First-principles data

According to DFT (PBEsol), orthorhombic TiSiO4 in #65 (under biaxial strain of -2.25% in the (010) plane, other dimensions fixed) (remark: without LO-TO splitting) has a highest optical phonon frequency at Γ of 901 1/cm.